Computed values

HSE06 with spin-orbit coupling gives CuGaSiSe4 [I-4] an offset of the lowest direct bandgap above the fundamental bandgap (HSE06 hybrid functional with spin–orbit interaction) of 0.00 eV and a HSE06 band gap reduction due to spin-orbit coupling of 0.10 eV.
r2SCAN+U gives Pb$_{2}$TiVO$_{6}$ [No. 25] a cell volume per atom of 13.5 Å^3/atom.
r2SCAN gives NbMnBe [No. 74] a max. atomic moment of 2.73 Bohr magnetons, a magnetisation μ$_{0M}$ of 0.00 T, a Fermi-level spin polarization magnitude of 0.0 % and a ferromagnetic stabilization energy relative to the lowest competing magnetic order of -259 meV per magnetic atom.
PBEsol+DMFT at 600 K predicts that CrCl3 [P63/mcm] (double counting: following, kelvin: 600) has a magnetic-ion contribution to the states at the poorer edge of the DMFT gap (0 if there is no gap or a wide band sets it) of 66 % and a DMFT average long-lived local moment per Cr atom of 3.0 Bohr magnetons.
HSE06 gives CaAl$_{2}$ThO$_{6}$ [No. 31] a calculated band-gap energy of 7.00 eV.
r2SCAN gives Li$_{6}$YBi$_{3}$ [No. 164] a net magnetization of 0.00 μB/atom.
r2SCAN+U predicts that Mn$_{9}$O$_{8}$Cl$_{2}$ [No. 12] has a calculated density of 4.78 g cm⁻³ and a formation energy ΔE$_{cp}$ relative to the most competing phases of 40 meV per atom.
r2SCAN predicts that LiBaBr$_{3}$ [No. 62] has a cell volume per atom of 29.0 Å^3/atom.